* HfZr4N5 (I4/mmm), +2.25% biaxial strain in the (110) plane, other dimensions held: r2SCAN meta-GGA mean nearest-neighbor separation 2.283 angstrom, shortest Zr–neighbor distance in the first coordination shell 2.286 angstrom, d_max from Zr to its first coordination shell 2.375 angstrom
* zeta′-Au₅Sn, shear strain of +3% between the [0001] and [11̄00] directions: r2SCAN meta-GGA mean nearest-neighbor separation 2.911 angstrom, shortest Sn–neighbor distance in the first coordination shell 2.938 angstrom, d_max from Sn to its first coordination shell 3.012 angstrom
* Ni-Pt-Al compound NiPtAl₂ (P4/mmm), shear strain of +3% between the [100] and [001] directions: r2SCAN meta-GGA mean nearest-neighbor separation 2.547 angstrom, shortest Ni–neighbor distance in the first coordination shell 2.547 angstrom, d_max from Ni to its first coordination shell 3.203 angstrom
* hafnium zirconium titanium telluride HfZrTiTe₆ (Cm), uniaxial [010] strain of +2%, laterally clamped: r2SCAN+D3(BJ) mean nearest-neighbor separation 2.831 angstrom, shortest Zr–neighbor distance in the first coordination shell 2.868 angstrom, d_max from Zr to its first coordination shell 2.908 angstrom
* Mg-Sc-Fe compound MgSc₂Fe (P4/mmm), (001) biaxial strain, ε_∥ = +2%, ε_⊥ = 0: r2SCAN meta-GGA mean nearest-neighbor separation 2.837 angstrom, shortest Sc–neighbor distance in the first coordination shell 2.711 angstrom, d_max from Sc to its first coordination shell 3.308 angstrom
* Mn₂GeCl₆ (C2/m), ↑↑↓↓ spin order: rVV10 mean nearest-neighbor separation 2.566 angstrom
* lutetium zinc silicide Lu₂Zn₃Si (Fmmm), lattice parameters set to Sc₂Zn₃Si values: r2SCAN meta-GGA mean nearest-neighbor separation 2.590 angstrom, avg. NN distance at the Lu site (14 neighbors) 2.977 angstrom
* HgMnSSe (Cm), lattice parameters set to HgZnSSe values: HSE06 hybrid DFT mean nearest-neighbor separation 2.473 angstrom, avg. NN distance at the Mn site (4 neighbors) 2.460 angstrom
* cubic perovskite potassium metatantalate, shear strain of +2.25% between the [110] and [001] directions: HSE06 hybrid DFT mean nearest-neighbor separation 2.155 angstrom, shortest Ta–neighbor distance in the first coordination shell 1.994 angstrom, d_max from Ta to its first coordination shell 1.994 angstrom
* Pt-Ni compound PtNi₄ (I4/m), (001) biaxial strain, ε_∥ = +2.4%, ε_⊥ = 0: DFT (PBEsol) mean nearest-neighbor separation 2.534 angstrom, shortest Ni–neighbor distance in the first coordination shell 2.524 angstrom, d_max from Ni to its first coordination shell 2.620 angstrom
* Hf₂MnSe₃S₃ (Cm), lattice parameters set to Ti₂MnSe₃S₃ values: rVV10 mean nearest-neighbor separation 2.478 angstrom, avg. NN distance at the Hf site (6 neighbors) 2.571 angstrom
* Cs₂CuBrCl₆ (I4/mmm), shear strain of +3% between the [001] and [100] directions: HSE06 hybrid DFT mean nearest-neighbor separation 2.554 angstrom, shortest Cs–neighbor distance in the first coordination shell 3.790 angstrom, d_max from Cs to its first coordination shell 3.997 angstrom
* Ba₂SbBr (R3̄m), lattice parameters set to Ba₂BiBr values: HSE06 hybrid DFT mean nearest-neighbor separation 3.483 angstrom, avg. NN distance at the Sb site (6 neighbors) 3.434 angstrom
* C₁₄H₄S₁₂ (P1̄), (010) biaxial strain, ε_∥ = +2.4%, ε_⊥ = 0: r2SCAN+D3(BJ) mean nearest-neighbor separation 1.439 angstrom, shortest H–neighbor distance in the first coordination shell 1.085 angstrom, d_max from H to its first coordination shell 1.085 angstrom
* ordered CoAl₀.₅In₀.₅ (P3̄m1), lattice parameters set to Rh₂AlIn values: r2SCAN meta-GGA mean nearest-neighbor separation 2.550 angstrom, avg. NN distance at the Co site (14 neighbors) 2.868 angstrom
* Ta-Ir-Mg compound Ta₄IrMg₃ (Pmmm), lattice parameters set to Ta₄IrZn₃ values: r2SCAN meta-GGA mean nearest-neighbor separation 2.776 angstrom, avg. NN distance at the Mg site (12 neighbors) 2.825 angstrom
* barium nickel indium oxide BaNi₄InO₇ (F4̄3m), noncollinear tetrahedral spin configuration: DFT (PBEsol) mean nearest-neighbor separation 1.993 angstrom
* Au7Ni3 (C2/m): r2SCAN meta-GGA (remark: doubtful) mean nearest-neighbor separation 2.692 angstrom, lattice constant b 4.048 angstrom, cell parameter along the c axis 5.564 angstrom, conventional unit-cell parameter β 104.5 °
* ReCl6 (P-31m), +2% biaxial strain in the (0001) plane, other dimensions held: r2SCAN+rVV10 mean nearest-neighbor separation 2.286 angstrom, shortest Re–neighbor distance in the first coordination shell 2.286 angstrom, d_max from Re to its first coordination shell 2.286 angstrom
* hafnium platinum silicide HfPt₃Si₄ (Pm), lattice parameters set to HfNi₃Si₄ values: DFT (PBEsol) mean nearest-neighbor separation 2.340 angstrom, average distance from the Pt site to its first coordination shell 2.422 angstrom
* Pb2MgGeS4 (Pmm2): r2SCAN meta-GGA (remark: doubtful) mean nearest-neighbor separation 2.707 angstrom, cell parameter along the c axis 8.093 angstrom
* strontium nickel silver silicide SrNiAgSi (R3m), lattice parameters set to SrNiCuSi values: r2SCAN meta-GGA mean nearest-neighbor separation 2.593 angstrom, avg. NN distance at the Ag site (6 neighbors) 2.549 angstrom
* Ta-Ag-Al compound TaAg₃Al₂ (P6₃/mmc), lattice parameters set to TaCu₃Al₂ values: r2SCAN meta-GGA mean nearest-neighbor separation 2.494 angstrom, average distance from the Ag site to its first coordination shell 2.697 angstrom
* Fe2Li6CuAg (Cm), on the lattice of Fe2Pd6CuAg: r2SCAN meta-GGA mean nearest-neighbor separation 2.532 angstrom, avg. NN distance at the Li site (12 neighbors) 2.779 angstrom